Computed values

| crystal | system | method | remark | energy of the passivation reaction with respect to free Br2 molecules, for a Fermi level at the center of the Ge bandgap (negative values exothermic) [eV] | ΔE_rxn for passivation (HBr in, 1/2 H2 out, EF at Ge midgap, neg. = exothermic) [eV] |
|---|---|---|---|---|---|
| Ge dangling-bond site (backing atoms Ge, Ge, O) with incorporated bromine in the vicinity of the interface of GeO2 with (001)-oriented Ge | 0.8 Å into the Ge from interface 1 | HISS | one site in one model; the site was built around H, so may be tight; a lower structure may be missing; not checked against measurements | -0.89 | -0.32 |